First-principles data

Calculations on the aqueous conversion of [CoCl3(OH)(H2O)2]⁻ (octahedral, singlet) to [CoCl3(OH)]⁻ (tetrahedral, quintet) (balanced by liquid water) with LC-ωPBE-D3(BJ)/SMD//B3LYP-D4 with no outer waters (remark: not checked against measurements; a closed shell was kept, though an open one is lower) yield a standard free energy change ΔG° at 25 °C of -57.0 kJ mol⁻¹.

With LC-ωPBE-D3(BJ)/SMD//B3LYP-D4 with no outer waters, we obtain for the aqueous conversion of [Ta(C6H6O7)(OH)3(H2O)] (distorted octahedral, singlet, ligand bound by 1 alcohol O and 1 carboxyl O, protonated at carboxyl O ×2) to [Ta(C6H6O7)(OH)3] (octahedral, singlet, ligand bound by 1 alcohol O and 2 carboxyl O, protonated at carboxyl O ×2) (balanced by liquid water; ligand, in any protonation state: citrate) (remark: not checked against measurements) a standard free energy change ΔG° at 25 °C of -3.8 kJ mol⁻¹.